Calculated properties

When Be2CN2O (Pmc21) (element: C, hole: whole) is calculated with r²SCAN, with a whole hole, the first-inflection energy of the carbon K absorption edge with a full 1s core hole is 286.4 eV, the position of the first C K-edge XANES peak (full core hole) is 286.8 eV, the C K-edge XANES first-peak cross section (full core hole) is 3.724 Mb and the energy of the strongest C K-edge peak (full core hole) is 286.8 eV.

We ran r²SCAN on CoNiPd6Si4 (P-62m) and found that its E_f is -0.58 eV per atom.

When BiHg3SeS3Br (P63mc) is calculated with an optimally tuned hybrid (PBE-based), the tuned SR EXX fraction is 22.9 % and the WF spread Ω for the orbital used to tune the hybrid is 3.78 Å².

When the (110) surface of CsCuTe3 (C2/c) is calculated with r²SCAN+rVV10 (remark: perhaps lowered by a distortion), the surface energy σ is 0.29 J/m^2.

When the (110) surface of O4TiZr (C2/m) is calculated with r²SCAN, the surface energy σ is 0.78 J/m^2.

When AlF4SSm (P63/mmc) is calculated with r²SCAN+rVV10, the volume is 16.1 A^3/atom.

We ran r²SCAN on the (10-14) surface of AcNi2Ge (R-3m) (no spin) and found that its workfunction is 3.09 eV.

When Ba2Si(BF4)2F6 (P-1) is calculated with r²SCAN, the magnetic moment is 0.00 μB per atom.